{"compound": "HfO2(-111) (monoclinic, hydroxylated, terminal OH 2.3/nm², bridging OH 2.3/nm²)", "system": "loss peak (mostly the O-H stretch of OH bonded to Hf) in the infrared difference spectrum (after less before, reacting groups only, field normal to the surface, 20 cm-1 line width) of the step O-H* + AlEt3 → O-AlEt2* + C2H6, 1.3 nm² per periodic cell", "method": "r2SCAN+rVV10", "remark": "not checked against measurements; the product may have lower forms", "equivalent single-line IR intensity of the bleach (peak-height basis, per cell) [km/mol]": 12}
{"compound": "alpha-Al2O3", "space_group": "R-3c", "system": "Ge on Al's site next to Hf on Al's site, charge -1, spin 1/2, about C3 symmetry, nucleus: Al with 6 O at 1.85 to 1.98 Å, 4.73 Å from the atom with the most spin, mean of 3 alike", "method": "PBEsol on HSE06 geometries", "²⁷Al quadrupolar coupling constant [MHz]": 2.19, "Voronoi spin population of the atom [electrons]": 0.002}
{"compound": "Nb4N3", "space_group": "I4/mmm", "system": "interstitial Li", "method": "PBEsol on r2SCAN geometries", "remark": "not checked against measurements", "E_sol(Li) vs. bulk Li [eV]": 3.22}
{"compound": "HZO (HfZrO4)", "space_group": "Pc, No. 7", "system": "pair made of a scandium atom occupying a hafnium lattice site and a nitrogen atom occupying an oxygen lattice site (Sc_Hf–N_O), polar orthorhombic phase, Hf and Zr in alternate (001) planes, charge +3, spin 1/2, on the O site with 2 Hf and 1 Zr at a mean 2.11 Å, about C1 symmetry, nucleus: Zr with 7 O at 2.09 to 2.31 Å, 3.06 Å from the atom with the most spin", "method": "PBEsol on HSE06 geometries", "e²qQ/h (⁹¹Zr) [MHz]": -42.1, "Voronoi spin population of the atom [electrons]": 0.013}
{"compound": "RhSi", "space_group": "Pnma", "system": "S migration by the interstitial mechanism, on the way S takes a site of Si and pushes that atom out, at the highest saddle for diffusion along [010], S next to 3 Si and 4 Rh, host Si displaced off the lattice sites", "method": "r2SCAN", "net Bader charge of sulfur [e]": -1.28, "V_Bader(S) [Å³]": 15.5}
{"compound": "cluster of 5 Nb atoms on α-cristobalite SiO2(101) terminated by 2.4 OSi(CH3)3 and 2.4 OH groups per square nanometer", "system": "minimum-energy configuration found, non-reacted with the surface", "method": "PBEsol", "remark": "the same calculation in r2SCAN+rVV10 missed its lab check; an atom lies within the surface; may include a change of the surface itself; rests on an intact structure that is metastable against reacting with the surface", "energy released per atom when isolated adatoms aggregate into the cluster (positive if exothermic) [eV]": 3.86, "energy required to detach a single atom from the cluster onto the bare surface as an isolated adatom [eV]": 5.24}
{"compound": "RuCp2 adsorbed on Ru(0001) precovered with 7.5 CO per nm²", "system": "slab cell with a surface area of 1.59 nm²", "method": "rev-vdW-DF2", "remark": "this method missed its lab check on clean surfaces", "adsorbate binding energy (negative = attractive) [eV]": -1.55, "ΔE_ads relative to the clean surface (positive = weaker adsorption) [eV]": -0.43}
{"compound": "β-silicon nitride", "space_group": "P6_3/m, No. 176", "system": "pair made of antisite silicon on the nitrogen sublattice and a germanium atom occupying a silicon lattice site (Si_N–Ge_Si), charge +2, Cs symmetry, local vibrational mode: the highest of 3, mainly a stretch of N-Si", "method": "RPBE at r2SCAN's lattice", "remark": "may lie within the host's longitudinal optical band", "harmonic vibrational frequency [cm⁻¹]": 1133}